Calculated properties

Within ωB97M-V/SMD//B3LYP-D4, NH3-assisted hydrolysis of the Si–N bond in the silicon nitride cluster model Si(NH2)2(OH)-NH2 in aqueous solution (with 3 extra water molecules treated explicitly, 1 mol L⁻¹ etchant, direct pathway involving no adduct) (remark: this method missed its lab check) is found to have a G(reactant complex) − G(separated reactants) at 25 °C of 18.9 kJ mol⁻¹, a free-energy barrier from the separated reactants for Si–O bond formation and Si–N bond cleavage with hydrogen transfer at 25 °C of 58.9 kJ mol⁻¹ and a ΔG(separated reactants → product complex) at 25 °C of -33.8 kJ mol⁻¹.
Within rev-vdW-DF2, the reaction Ir(hfac)(CO)2(g) + NH3(g) → Ir(s) + 2 CF3CHO(g) + HCN(g) + 2 CO(g) + 1/2 H2(g) (hfac: hexafluoroacetylacetonate) (remark: this method missed its lab check, putting depositions too far uphill) is found to have a reaction energy from total electronic energies of 4.14 eV, a Gibbs free energy of reaction at 200 °C and 1 bar partial pressure of each gas of 0.94 eV, a Gibbs free energy of reaction at 300 °C and 1 bar partial pressure of each gas of 0.36 eV and a Gibbs free energy of reaction at 400 °C and 1 bar partial pressure of each gas of -0.22 eV.
Within DFT-HSE06, Li on Ga's site next to Sn on Ga's site in beta-Ga2O3 (C2/m) (charge +1, spin 1, on the Ga site with 4 O at a mean 1.84 Å and the Ga site with 6 O at a mean 2.00 Å, about Cs symmetry, nucleus: Li with 4 O at 1.83 to 1.93 Å, part of the defect, 1.93 Å from the atom with the most spin) is found to have a PAW-sphere p spin population of the atom of -0.002 electrons.
Within DFT-HSE06, a sulfur-for-oxygen substitution adjacent to an arsenic-for-silicon substitution in α-quartz SiO2 (charge 0, spin 1/2, about C1 symmetry, nucleus: As with 3 O at 1.75 to 1.79 Å and 1 S at 2.34 Å, part of the defect, 2.34 Å from the atom with the most spin) (remark: the isotropic part lacks core polarization; in a test radical the isotropic part was over 25% off the all-electron value) is found to have a smallest-magnitude principal value of the ⁷⁵As hyperfine tensor of 3253 MHz, a ⁷⁵As hyperfine principal component A_2 (ordered by magnitude) of 3314 MHz and a ⁷⁵As A-tensor principal value A_3 (ordered by increasing magnitude) of 3479 MHz.
Within DFT-r2SCAN, a hydrogen interstitial defect adjacent to a hafnium-for-yttrium substitution in cubic Y2O3 (Ia-3, no. 206) (charge -1, C1 symmetry, local vibrational mode: the 3rd highest of 3) is found to have a harm. freq. of 939 cm-1 and a harmonic wavenumber with deuterium substituted for the hydrogen atom of the defect of 694 cm-1.
Within DFT-r2SCAN, a Ga atom (neighbours O at 1.80, 1.84, 1.87 and 1.92 Å; nearest metal Zn at 2.91 Å; 5.99 Å from the defect) at an O vacancy holding one H (charge 0; as H on metal; the missing O was bonded to 2 In and 2 Zn; nearest metals Zn at 1.8 Å, In at 2.1 Å, Zn at 2.5 Å, In at 2.5 Å and Zn at 3.7 Å) in amorphous InGaZnO_x (In/Ga/Zn molar ratio 3/1/1) (remark: not checked against measurements; a learned potential made the glass; it may ionize in a larger cell; this method's Ga and In couplings were 30 to 70% too small in two measured radicals; the isotropic part lacks core polarization; this form is never the stable one in HSE06) is found to have an isotropic component of the ⁶⁹Ga hyperfine coupling tensor of 151 MHz, a ⁶⁹Ga principal hyperfine coupling (smallest in magnitude) of 146 MHz, an intermediate-magnitude ⁶⁹Ga A-tensor principal component of 147 MHz and a largest-magnitude ⁶⁹Ga A-tensor principal component of 158 MHz.
Ga on Hf's site next to Y on Zr's site in HfZrO4 (Pc) (polar orthorhombic phase, Hf and Zr in alternate (001) planes, charge -1, spin 1/2, about C1 symmetry, nucleus: O with 2 Hf at 2.03 to 2.23 Å and 1 Zr at 2.18 Å, 2.51 Å from the atom with the most spin) was studied in r²SCAN on HSE06 geometries (remark: this charge is never the stable one; in a test radical the isotropic part was over 25% off the all-electron value), where its isotropic part of the ¹⁷O hyperfine tensor equals -27.0 MHz and its A_dip(¹⁷O) (A∥ = A_iso + 2A_dip) equals -22.7 MHz.
Within harmonic transition-state theory on rev-vdW-DF2, the reaction HCOOH* → CHOH* + O* on Ru(0001) precovered with 1.3 cod per nm² (1.59 nm² cell, cod: 1,5-cyclooctadiene) (remark: this method missed its lab check on clean surfaces' barriers) is found to have a log₁₀ of the forward rate constant k_f (s⁻¹) at 200 °C of 5.9, a log₁₀ of the forward rate constant k_f (s⁻¹) at 300 °C of 7.0 and a log₁₀ of the forward rate constant k_f (s⁻¹) at 400 °C of 7.7.
Within binary-encounter-Bethe (BEB) theory on G0W0 levels//ωB97X-D3(BJ), gaseous W(CO)3(PH3) (name: tricarbonyl(phosphine)tungsten) (remark: not checked against measurements) is found to have a total electron ionization cross section at 50 eV of 20.4 Å², a total electron ionization cross section at 70 eV of 21.5 Å², a total electron ionization cross section at 100 eV of 21.0 Å², a total electron ionization cross section at 200 eV of 16.8 Å², a total electron ionization cross section at 500 eV of 10.0 Å² and a total electron ionization cross section at 1000 eV of 6.10 Å².
GaN (P63mc) with Mn on 2.78% of the Ga sites (1.2×10²¹ cm⁻³) (periodic array of neutral dopants, at the undoped r2SCAN lattice, site symmetry 3m, no spin-orbit coupling) was studied in LAK on r²SCAN geometries (remark: not checked against measurements), where its M_rms·V_cell for dopant scattering of electrons (q = 0.61 Å⁻¹, states 1.21 eV from E_c) equals 35 eV Å³.
A silicon-for-sulfur substitution in ordered ZnSe0.25S0.75 (P-43m, no. 215) (alloy with an ordered atomic arrangement) was studied in DFT-HSE06, where its ZPL position for hole capture by a center of charge -1 equals 1.75 eV, its relaxation energy E_rel (hole capture, initial charge -1) equals 0.46 eV, its average phonon energy for hole capture in charge state -1 equals 23 meV, its S (Huang–Rhys, lower bound) for h⁺ capture at q = -1 equals 20.1, its classical barrier height E_b for nonradiative h⁺ capture at q = -1 equals 0.91 eV and its emission peak energy for radiative hole capture in charge state -1 equals 1.29 eV.
Within PBEsol on HSE06 geometries, a zirconium-for-hafnium substitution adjacent to a sulfur-for-oxygen substitution in monoclinic HfO2 (P21/c, no. 14) (charge -1, spin 1/2, on the O site with 3 Hf at a mean 2.08 Å, about C1 symmetry, nucleus: S with 3 Hf at 2.37 to 3.06 Å, 1 Zr at 2.40 Å and 2 O at 2.68 to 2.70 Å, part of the defect, 2.4 Å from the atom with the most spin) is found to have a ³³S nuclear quadrupole coupling constant of -7.68 MHz and a local spin population from Voronoi analysis of 0.019 electrons.
Interstitial Ru at the 30° Shockley partial in Si (Fd-3m) (Burgers vector 1/6⟨112⟩, line along ⟨110⟩, glide plane (111), core structure: glide set, with its core atoms paired along the line, one defect per 15.4 Å of line) was studied in HSE06 on r²SCAN geometries (remark: not checked against measurements), where its lowest-formation-energy charge state in the dislocation core, E_F at midgap equals 0.00 e, its most stable charge state in the bulk with the Fermi level at mid-gap equals 0.00 e, its 0/-1 charge-state transition energy at the dislocation core, referenced to the bulk valence band edge equals 0.86 eV, its ε(+1/0) − E_VBM in the bulk equals 0.12 eV and its ε(0/-1) − E_VBM in the bulk equals 1.14 eV.
the second transition state in the aqueous cleavage of the Si-C bond of Si(OH)F2-CH3 (a cluster model of a low-k organosilicate) by water (helped by NH3) (3 further explicit waters, etchant at 1 mol/L, associative path; at this point: Si-C breaks and H transfer) was studied in B3LYP-D4/C-PCM, where its Si–C(leaving group) distance equals 2.106 angstrom and its magnitude of the imaginary vibrational frequency equals 978 cm-1.
Within DFT-PBEsol, atomic phosphorus adsorbed on the (110) surface of Mo (Im-3m, no. 229) (P adsorbed at the step of unreconstructed (5 4 -1) (step line along [1-11], 11.5 Å terraces), one per 8.1 Å of step, bonded to 2 Mo of the step foot, 1 Mo of the terrace and 1 Mo of the step edge) (remark: not checked against measurements) is found to have an E − E(most stable terrace site) of -0.38 eV.
Within HSE06 (relaxed in HSE06), the O-site F dopant in amorphous InGaZnO (In/Ga/Zn = 1/2/1) (remark: a learned potential made the glass; not checked against measurements; the sites that gave a value needn't be typical) is found to have a standard deviation over sites of the Fermi level, counted upwards from the conduction band minimum, at which the ion takes two electrons and parts into a neutral O vacancy and a distant ion (charge +1) of 0.24 eV.
Within r²SCAN on HSE06 geometries, a hydrogen interstitial defect adjacent to an yttrium-for-aluminum substitution in α-Al2O3 (charge 0, spin 1/2, about C1 symmetry, nucleus: H with 2 Al at 1.91 to 2.00 Å and 6 O at 2.00 to 2.11 Å, part of the defect and with the most spin) (remark: this charge is never the stable one) is found to have an A_iso(¹H) of 1439 MHz, an axial component b of the ¹H hyperfine tensor (with A∥ = a + 2b) of 7.61 MHz and a local spin population from Voronoi analysis of 0.656 electrons.
an intermediate of the gas-phase insertion MoBr4 + SiF2 → Mo(SiBrF2)Br3 (triplet, with both the old and the new bonds) was studied in PW6B95-D3(BJ)//ωB97X-D3(BJ) (remark: not checked against measurements), where its H(298 K) − ΣH(free reactants, 298 K) equals -69.2 kJ mol⁻¹.
Within HSE06 on r²SCAN geometries, a Zn atom (bonded to 4 O; 3.23 Å from the defect) at an O vacancy (charge 0; the missing O was bonded to 2 In and 2 Zn; nearest metals Zn at 1.4 Å, In at 1.8 Å, Zn at 2.3 Å, In at 3.1 Å and Zn at 3.2 Å) in amorphous InGaZnO_x (In/Ga/Zn molar ratio 1/3/2) (remark: such values missed their lab check; a learned potential made the glass) is found to have a ⁶⁷Zn NMR quadrupolar coupling parameter C_Q of 16.3 MHz.
Within r²SCAN+rVV10 on rescaled PBEsol geometries, the (1 1 -2 11) surface plane of Ti (P63/mmc, no. 194) (vicinal to (0001), no surface reconstruction) (remark: not checked against measurements; run without spin, though a magnetic state lies lower) is found to have a surface energy of 2.48 J/m^2.
the aqueous conversion of [CuF4(H2O)2]⁻ (octahedral, triplet) to [CuF4(H2O)]⁻ (square pyramidal, singlet) (liquid water as the balancing species) was studied in LC-ωPBE-D3(BJ)/SMD//B3LYP-D4 with no outer waters (remark: not checked against measurements), where its Gibbs energy change under standard-state conditions at 25 °C equals -17.0 kJ mol⁻¹.
Within harmonic transition-state theory on optB88-vdW//rev-vdW-DF2, the reaction SiH3Cl* → SiH2Cl* + H* on Co/Si-terminated CoSi(100) precovered with 1.3 iPr-amd per nm² (1.56 nm² cell, iPr-amd: N,N'-diisopropylacetamidinate) (remark: the same calculation in rev-vdW-DF2 missed its lab check on clean surfaces' barriers) is found to have a base-10 logarithm of the per-site reverse rate constant in s⁻¹ at 300 °C and unit coverages of 9.4 and a log10 of the unblocked reaction probability per gas-surface encounter at 300 °C (no blocking by the layer) of 0.0.
A suspended (110)-oriented film, 1.88 nm in thickness, of Al2 Pt1 (Fm-3m, no. 225) (9-monolayer film, J ∥ [001], 300 K) was studied in PBEsol on rescaled r²SCAN geometries (remark: not checked against measurements), where its Sharvin conductance per unit width equals 18.0 G₀/nm, its specific ballistic conductance G_b/A equals 0.742 ×10¹⁵ S/m², its Sharvin conductance per unit area relative to the bulk value equals 0.805 and its (σ/τ)/(σ/τ)_bulk at equal constant τ equals 0.584.
the elementary step Mo(NH2)(PF3)5* → Mo(PF3)5* + NH2* on the Mo/N termination of β-Mo2N(001) was studied in harmonic transition-state theory on RPBE//rev-vdW-DF2 (remark: further bonds break past the saddle), where its log₁₀ of the forward rate constant k_f (s⁻¹) at 200 °C equals 4.5, its log₁₀ of the forward rate constant k_f (s⁻¹) at 300 °C equals 5.9, its log₁₀ of the forward rate constant k_f (s⁻¹) at 400 °C equals 6.9 and its base-10 logarithm of the per-site reverse rate constant in s⁻¹ at 300 °C and unit coverages equals 4.2.